Calculated properties

rutile GeO2, Cu_Ge defect, charge +1, spin 2, about C2v symmetry, nucleus: O with 2 Ge at 1.86 Å and 1 Cu at 1.94 Å, 1.94 Å from the atom with the most spin, mean of 2 alike by DD-PBE0 on HSE06 geometries => ¹⁷O A_iso -20.4 MHz, A_dip(¹⁷O) (A∥ = A_iso + 2A_dip) -5.71 MHz, quadrupolar coupling constant χ of oxygen-17 8.29 MHz, Voronoi atomic spin population ρ 0.153 electrons
rutile O2Sn (P42/mnm), (Zn_Sn–Zn_Sn) defect complex, charge -3, spin 1/2, about Cs symmetry, nucleus: O with 1 Sn at 2.10 Å and 2 Zn at 2.15 to 2.21 Å, with the most spin by DD-PBE0 on HSE06 geometries => ¹⁷O A_iso -48.2 MHz, A_dip(¹⁷O) (A∥ = A_iso + 2A_dip) -136 MHz, quadrupolar coupling constant χ of oxygen-17 -14.7 MHz, Voronoi atomic spin population ρ 0.945 electrons
hafnon (HfO4Si), Fe_Hf defect, charge +1, spin 7/2, about C1 symmetry, nucleus: O with 1 Si at 1.63 Å, 1 Fe at 2.03 Å and 1 Hf at 2.13 Å, 2.03 Å from the atom with the most spin by PBEsol on HSE06 geometries (remark: not a gapped ground state in this method) => ¹⁷O A_iso -7.81 MHz, A_dip(¹⁷O) (A∥ = A_iso + 2A_dip) -2.74 MHz, quadrupolar coupling constant χ of oxygen-17 2.72 MHz, Voronoi atomic spin population ρ 0.150 electrons
monoclinic HfO2, (Ca_Hf–Sn_Hf) defect complex, charge -1, spin 1/2, about C1 symmetry, nucleus: O with 1 Sn at 2.00 Å, 1 Hf at 2.09 Å, 1 O at 2.16 Å and 1 Ca at 2.44 Å, with the most spin by DFT-HSE06 (remark: this charge is never the stable one) => ¹⁷O A_iso -47.4 MHz, A_dip(¹⁷O) (A∥ = A_iso + 2A_dip) -79.3 MHz, Voronoi atomic spin population ρ 0.492 electrons, s contribution to the site's PAW-sphere spin magnetisation 0.009 electrons, Np↑ − Np↓ in the atom's PAW sphere 0.419 electrons
zircon-type O4SiZr, P_Si defect, charge 0, spin 1/2, about Cs symmetry, nucleus: O with 1 P at 1.52 Å and 2 Zr at 2.28 to 2.31 Å, 2.28 Å from the atom with the most spin by PBEsol on HSE06 geometries (remark: this charge is never the stable one; not a gapped ground state in this method) => ¹⁷O A_iso 4.92 MHz, A_dip(¹⁷O) (A∥ = A_iso + 2A_dip) -0.15 MHz, quadrupolar coupling constant χ of oxygen-17 -4.91 MHz, Voronoi atomic spin population ρ 0.024 electrons
HfZrO4 (Pc), Y on Hf's site, polar orthorhombic phase, Hf and Zr in alternate (001) planes, charge +1, spin 1, about C1 symmetry, nucleus: O with 2 Hf at 2.14 to 2.20 Å, 1 Zr at 2.32 Å and 1 O at 2.36 Å, with the most spin by DFT-HSE06 (remark: a lower, rearranged state exists; the defect's images may have set the spin's place) => ¹⁷O A_iso -27.3 MHz, A_dip(¹⁷O) (A∥ = A_iso + 2A_dip) -49.6 MHz, quadrupolar coupling constant χ of oxygen-17 -10.1 MHz, asymmetry parameter of the electric-field-gradient (EFG) tensor 0.03, Voronoi atomic spin population ρ 0.643 electrons, s contribution to the site's PAW-sphere spin magnetisation 0.011 electrons
α-quartz O2Si (P3221), (S_O–v_Si) defect complex, charge -1, spin 1/2, about C1 symmetry, nucleus: O with 2 Si at 1.61 to 1.65 Å, 4.6 Å from the atom with the most spin by DD-PBE0 on HSE06 geometries (remark: this charge is never the stable one) => ¹⁷O A_iso -3.38 MHz, A_dip(¹⁷O) (A∥ = A_iso + 2A_dip) -1.93 MHz, quadrupolar coupling constant χ of oxygen-17 -5.44 MHz, Voronoi atomic spin population ρ 0.010 electrons
alpha-Al2O3 (R-3c), Pt on Al's site, charge +2, spin 1/2, about C1 symmetry, nucleus: O with 3 Al at 1.91 to 2.10 Å and 1 Pt at 1.96 Å, 1.96 Å from the atom with the most spin by r²SCAN on HSE06 geometries (remark: in a test radical the isotropic part was over 25% off the all-electron value) => ¹⁷O A_iso -3.99 MHz, A_dip(¹⁷O) (A∥ = A_iso + 2A_dip) -5.56 MHz
monoclinic O2Zr, Ni_Zr defect, charge +2, spin 1, about C1 symmetry, nucleus: O with 3 Zr at 2.03 to 2.21 Å, 2.79 Å from the atom with the most spin by PBEsol on HSE06 geometries (remark: a lower, rearranged state exists) => ¹⁷O A_iso -2.95 MHz, A_dip(¹⁷O) (A∥ = A_iso + 2A_dip) -6.33 MHz, Voronoi atomic spin population ρ 0.083 electrons
OZn, (Ag_Zn–Ga_Zn) defect complex, charge +1, spin 1/2, about C1 symmetry, nucleus: O with 3 Zn at 1.94 to 1.99 Å and 1 Ag at 2.08 Å, 2.08 Å from the atom with the most spin by DD-PBE0 on HSE06 geometries => ¹⁷O A_iso -18.7 MHz, A_dip(¹⁷O) (A∥ = A_iso + 2A_dip) -23.1 MHz, quadrupolar coupling constant χ of oxygen-17 -1.92 MHz, Voronoi atomic spin population ρ 0.136 electrons
monoclinic Ga2O3, (F_O–Fe_Ga) defect complex, charge +1, spin 5/2, on the O site with 3 Ga at a mean 1.91 Å and the Ga site with 6 O at a mean 2.00 Å, about C1 symmetry, nucleus: O with 3 Ga at 1.87 to 2.14 Å and 1 Fe at 2.02 Å, 2.02 Å from the atom with the most spin by DD-PBE0 on HSE06 geometries => ¹⁷O A_iso -10.2 MHz, A_dip(¹⁷O) (A∥ = A_iso + 2A_dip) -2.83 MHz, quadrupolar coupling constant χ of oxygen-17 -2.54 MHz, Voronoi atomic spin population ρ 0.094 electrons
cubic O3Y2 (Ia-3), (Al_Y–Ge_Y) defect complex, charge 0, spin 1/2, on the Y site with 6 O at a mean 2.28 Å and the Y site with 6 O at a mean 2.28 Å, about C1 symmetry, nucleus: O with 3 Y at 2.17 to 2.25 Å, 2.58 Å from the atom with the most spin by DFT-HSE06 (remark: this charge is never the stable one) => ¹⁷O A_iso -41.4 MHz, A_dip(¹⁷O) (A∥ = A_iso + 2A_dip) -9.88 MHz, quadrupolar coupling constant χ of oxygen-17 -1.84 MHz, asymmetry parameter of the electric-field-gradient (EFG) tensor 0.11, Voronoi atomic spin population ρ 0.074 electrons, s contribution to the site's PAW-sphere spin magnetisation 0.005 electrons